Calculated properties

According to HSE06, Au2ZnSiSe2Te2 [C2] has a ΔEf of -0.26 eV per atom.

According to r2SCAN, hexagonal Nb₄Zn₃ [P6/mmm] has a volumetric mass density of 8.384 g/cm3, an average nearest-neighbour interatomic distance of 2.597 Å, a length of lattice vector a of 5.076 Å, a lattice constant c of 5.041 Å and a ⟨dNN⟩ (Zn site, 12-fold coordination) of 2.774 Å.

At the HSE06 level, rhombohedral MnPd₂Al₄ [R-3m] (ferromagnetic (0001) sheets with alternating magnetization) (remark: doubtful: it includes the strain energy of another functional's geometry) shows an E − EFM (FM-initialized reference) of -29.39 meV per Mn atom.

According to PBEsol, Mg2Hg3Te5 [I-4m2] (remark: doubtful: the gap is so narrow that the bands may be inverted) has a directional harmonic mean hole mass ⟨1/mh*⟩⁻¹ of 0.088 m0.